Computed values

1. Fe5CoNi2 (Cmm2), (010) surface, 9.6 Å film: PBEsol vacuum work function 4.9 eV
2. (100)-oriented Cu2Sb-type manganese aluminum germanide surface, thickness t = 5.8 Å: rVV10 vacuum work function 4.7 eV
3. (10-10)-oriented alpha-tantalum hemicarbide surface, thickness t = 10.7 Å: PBEsol vacuum work function 3.7 eV
4. orthorhombic MoSeTe (Pmn2_1), free-standing 2D crystal, 2 ML: PBE+D3(BJ) (remark: doubtful) vacuum work function 4.3 eV
5. (010)-oriented orthorhombic MgAl2 surface (Cmmm), thickness t = 18.9 Å: PBE vacuum work function 3.8 eV
6. (100)-oriented tetragonal Cr2Tl surface (I4/mmm), thickness t = 4.5 Å: vdW-DF-cx (remark: doubtful) vacuum work function 4.1 eV
7. (10-10)-oriented hexagonal CsTaTe3 surface (P6_3/mmc), thickness t = 20.7 Å: r2SCAN vacuum work function 3.8 eV
8. (001)-oriented monoclinic PtCu2Al2 surface (C2/m), thickness t = 17.8 Å: r2SCAN vacuum work function 3.8 eV
9. rock-salt VC (Fm-3m), (001) surface, 16.5 Å film: r2SCAN vacuum work function 4.2 eV; vs experimental value: VC (Fm-3m): work function 3.85 eV (298 K)
10. (010)-oriented monoclinic Zr4CN3 surface (C2/m), thickness t = 8.1 Å: PBEsol vacuum work function 2.9 eV
11. ZrCuSi2 (P4/nmm), (100) surface, 5.5 Å film: PBEsol vacuum work function 4.3 eV
12. (010)-oriented monoclinic VW2Si6 surface (C2/m), thickness t = 4.5 Å: r²SCAN+SOC vacuum work function 4.5 eV
13. TaN, (11-20) film, about 7 Å thick, with V for the outermost Ta: PBEsol vacuum work function 4.1 eV
14. SrAg2Sn2 (I4/mmm), (100) surface, 9.2 Å film: LDA vacuum work function 4.2 eV
15. Ni3Sn4 (C2/m), (001) surface, 15.0 Å film: r2SCAN vacuum work function 4.4 eV
16. Zr2Ag (I4/mmm), (001) surface, 17.9 Å film: PW91 vacuum work function 3.9 eV
17. (010)-oriented orthorhombic Ta2GeTe surface (Imm2), thickness t = 5.4 Å: PBEsol vacuum work function 4.4 eV
18. AlCu (Pmmn), (001) surface, 20.7 Å film: PBE+D3(BJ) vacuum work function 4.1 eV
19. (110)-oriented tetragonal TaNbWC3 surface (I4mm), thickness t = 4.4 Å: LDA vacuum work function 4.0 eV
20. (110)-oriented B2 NiMn surface (Pm-3m), thickness t = 8.1 Å: PBE vacuum work function 4.4 eV
21. Ni2Si (Fm-3m), (110) surface, 9.4 Å film: PBE vacuum work function 4.9 eV; vs experimental value: Ni2Si (Pnma): work function 4.94 eV
22. (110)-oriented copper surface, thickness t = 7.6 Å: PBE vacuum work function 4.4 eV; vs experimental value: work function 4.45 eV (fcc, (110) face)
23. (001)-oriented palladium surface, thickness t = 7.8 Å: r2SCAN vacuum work function 5.1 eV; vs experimental value: Pd (fcc, Fm-3m): work function 5.12 eV
24. (100)-oriented tetragonal Si2CGe surface (P-4m2), thickness t = 8.7 Å: PBEsol vacuum work function 4.5 eV